Calculations on an O atom (bonded to 1 Zr at 2.12 Å, 2 W at 2.15 to 2.17 Å and 1 La at 2.53 Å; bonded to the added La; 1.5 Å outside the electrode's outer plane that the polarization points towards) at La on Zr's site (2.7 Å into the orthorhombic Hf0.5Zr0.5O2 from the electrode's outer plane that the polarization points towards) in a stack of orthorhombic Hf$_{0.5}$Zr$_{0.5}$O$_{2}$ film between (001)-oriented tungsten electrodes, with 6.0 extra oxygen atoms per square nanometer with r2SCAN ΔSCF (remark: atoms' shifts narrowly missed their lab check; one small model of the interface; the stack has a lower, rebuilt form; includes a wider rearrangement of the stack) yield a core-level O 1s binding-energy shift (relative to the same atom without the defect) of 0.45 eV.